{"formula": "Ca2Au2Al", "case": "(100) surface slab, ~15 Å thick, indexed on the ordered crystal's axes, outermost Au replaced by Cu", "xc": "r2SCAN", "D(E) averaged from about 0.2 eV below to about 0.2 eV above E_F [states/eV per atom]": 0.486}
{"formula": "Ti5NiGa4", "sg": "P4/mmm", "xc": "MACE-MPA-0 (machine-learned potential)", "lowest q = 0 optical phonon frequency ν_opt (minus sign if imaginary) [cm-1]": 61.30}
{"formula": "Ru2Co3Ni2(11-20) surface", "sg": "R3m", "case": "film thickness 5.1 Å", "xc": "PBEsol", "specific surface energy [J/m^2]": 2.81}
{"formula": "Be2Zn3SSe4", "sg": "I-4m2", "case": "point defect As(S), 1-in-5 replacement", "xc": "r2SCAN", "substitution energy [eV]": 2.67}